We ran HISS on a neutral vacant Ge site (site 2 of 2) in a sheet of GeAs2 (48-atom simulation cell) and found that its calculated maximum gap around the Fermi energy is 1.123 eV.
When a sheet of BaBi2O4 (space group R-3m) (2 layers) is calculated with HSE06+D3, the mean NN distance is 2.187 Å, the vertical distance between the top and bottom atoms is 17.02 Å and the mean layer spacing is 10.38 Å.
When the (11-20) rhombohedral TiMoC surface (space group No. 160) (9.1 Å thick film) is calculated with MS-PBEl, the vacuum work function is 3.17 eV.
We ran rVV10 on CaTlI3 (space group P21/m) and found that its calculated band-gap energy is 2.88 eV.
We ran r²SCAN+rVV10 on tetragonal Zr2PdAu3 (space group No. 99) and found that its DOS near EF (about ±0.4 eV) is 0.374 states/eV per atom.
We ran PET-OMat-S (machine-learned potential) on the (10-10) hexagonal AuZn5 surface (space group No. 189) (8.2 Å thick film) and found that its surface energy is 0.73 J m⁻².
We ran hybrid DFT (HSE06) on the (100) tetragonal Zr2Sn surface (space group No. 129) (6.1 Å thick film) and found that its DOS near EF (about ±0.2 eV) is 0.855 states/eV per atom.
Measurements on Ni3Sn (LT, P63/mmc) find a formation enthalpy of -99.6 kJ/mol (298 K, nominal composition Ni0.74Sn0.26, tin solution calorimetry). We ran hybrid DFT (HSE06) on Ni3Sn (space group I4/mmm) (remark: doubtful: it includes the strain energy of another functional's geometry) and found that its ΔHf is -0.16 eV/atom.